Computed values

With r2SCAN meta-GGA, we obtain for ordered Ba0.5Sr0.5Ca2Ru4Si4 (P4mm, #99) a shear modulus G of 36 GPa and an E-modulus of 86 GPa.

With r2SCAN+rVV10, we obtain for LaI2Br (Cmcm, #63) a computed smallest direct band-gap energy Eg,dir of 2.75 eV.

With an optimally tuned hybrid (PBE-based), we obtain for ZnTiN2 (P21) an optimally tuned αSR of 17.3 % and a spread of the Wannier function used for tuning of 1.62 Å².

Calculations on Zr6Co5As7 (P3m1) with r2SCAN meta-GGA yield a volume of 17.8 Å³/atom.

With r2SCAN meta-GGA, we obtain for the (11-20) surface of AgAu3Sc4O8 (P63/mmc) a surface energy of 1.09 J/m2.

Calculations on NaTl8YTe6 (I4/m, #87) with r2SCAN+rVV10 yield a volume of 31.7 Å³/atom.

Calculations on the (001) surface of YThSi2 (C2/c, #15) with r2SCAN meta-GGA yield a ΔE_ads of undissociated N2 at the r²SCAN level of -1.18 eV.

Calculations on the (001) surface of CsIr4Al3Ge (P4/nmm, #129) with r2SCAN+rVV10 yield an E_vac − EF of 1.88 eV.

With r2SCAN meta-GGA, we obtain for SrSc7As4S4 (R-3m, #166) a calculated density of 4.27 g/cm³, an energy above the convex hull of competing phases of 27 meV atom⁻¹, a cohesive energy (E_coh) of 5.22 eV atom⁻¹ and a density of states at the Fermi level of 0.30 per eV per atom.

With HSE06 hybrid DFT, we obtain for Tl3InO6 (Ia-3) a net magnetic moment μ of 0.00 μB per atom.

Calculations on Sb8Te (R3, #146) with r2SCAN+D4 yield a shear modulus G of 24 GPa and an E-modulus of 58 GPa.

With r2SCAN+rVV10, we obtain for PbBi3Te6 (R-3m, #166) a calculated density of 7.71 g/cm³, an energy above the convex hull of competing phases of 50 meV atom⁻¹, a cohesive energy (E_coh) of 2.83 eV atom⁻¹ and a density of states at the Fermi level of 0.53 per eV per atom.